Calculated properties

Within rev-vdW-DF2 on r2SCAN+rVV10 geometries, an isolated Li adatom on free-standing 1H-phase monolayer MoS2 with one S vacancy in the top surface, strained biaxially by +2% (tensile) (remark: not checked against measurements; assumes that the spin changes freely) is found to have an energy barrier for penetration through the sheet from above, measured from the landing site of 4.36 eV and a crossing barrier from the lower face to the upper face, with the landed adatom as initial state of 4.31 eV. Within HSE06+rVV10 on r2SCAN+rVV10 geometries, one molybdenum atom on an unsupported 1T-phase HfS2 monolayer with one sulfur vacancy on the upper side (remark: not checked against measurements; assumes that the spin changes freely) is found to have an energy barrier for penetration through the sheet from above, measured from the landing site of 2.71 eV and a crossing barrier from the lower face to the upper face, with the landed adatom as initial state of 3.18 eV. Within r2SCAN+rVV10, one Pt atom on free-standing pristine graphene, at 2% biaxial tension (remark: not checked against measurements; assumes that the spin changes freely) is found to have a trans-sheet penetration energy barrier measured from the as-landed position of 8.76 eV. lone potassium atom on a free-standing one-layer 1H-TaS2 membrane with one missing S atom in the top face was studied in rev-vdW-DF2 (remark: not checked against measurements), where its energy barrier for penetration through the sheet from above, measured from the landing site equals 6.54 eV and its crossing barrier from the lower face to the upper face, with the landed adatom as initial state equals 6.57 eV. one palladium atom on an unsupported 1T-phase HfS2 monolayer with one sulfur vacancy on the upper side was studied in rev-vdW-DF2 on r2SCAN+rVV10 geometries (remark: not checked against measurements), where its energy barrier for penetration through the sheet from above, measured from the landing site equals 2.45 eV and its crossing barrier from the lower face to the upper face, with the landed adatom as initial state equals 1.08 eV. one sodium atom on an unsupported 1T-PtS2 monolayer with two sulfur vacancies, one on each side, at the closest possible distance was studied in rev-vdW-DF2 on r2SCAN+rVV10 geometries (remark: not checked against measurements; the empty opening is metastable), where its trans-sheet penetration energy barrier measured from the as-landed position equals 2.50 eV. one Sn atom on free-standing graphene with a single C vacancy whose 3 rim atoms are replaced by N was studied in r2SCAN+rVV10 (remark: not checked against measurements), where its trans-sheet penetration energy barrier measured from the as-landed position equals 5.42 eV. Within r2SCAN+rVV10, a single Cu adatom on suspended graphene containing a triple vacancy (remark: not checked against measurements; the atom falls into the opening, which then holds it; leaving the opening costs more) is found to have a trans-sheet penetration energy barrier measured from the as-landed position of 0.00 eV. Within HSE06+rVV10 on r2SCAN+rVV10 geometries, lone aluminum atom on a free-standing one-layer InSe membrane with one missing Se atom in the top face (remark: not checked against measurements; a trap on the path costs more to leave; from below, a trap on the path costs more to leave) is found to have an energy barrier for penetration through the sheet from above, measured from the landing site of 1.00 eV and a crossing barrier from the lower face to the upper face, with the landed adatom as initial state of 0.94 eV. a single Y adatom on freestanding monolayer graphene with a divacancy edged by 4 alternating N and O dopants was studied in HSE06+rVV10 on r2SCAN+rVV10 geometries (remark: not checked against measurements; leaving the opening costs more), where its trans-sheet penetration energy barrier measured from the as-landed position equals 1.97 eV. Within r2SCAN+rVV10, lone scandium atom on a free-standing one-layer GaS membrane with one missing S atom in the top face (remark: not checked against measurements; a trap on the path costs more to leave; from below, a trap on the path costs more to leave; leaving the opening costs more) is found to have an energy barrier for penetration through the sheet from above, measured from the landing site of 1.60 eV and a crossing barrier from the lower face to the upper face, with the landed adatom as initial state of 0.81 eV. isolated palladium atom on a free-standing hexagonal BN monolayer with a single nitrogen vacancy was studied in rev-vdW-DF2 on r2SCAN+rVV10 geometries (remark: not checked against measurements), where its energy barrier for penetration through the sheet from above, measured from the landing site equals 3.83 eV and its crossing barrier from the lower face to the upper face, with the landed adatom as initial state equals 3.83 eV.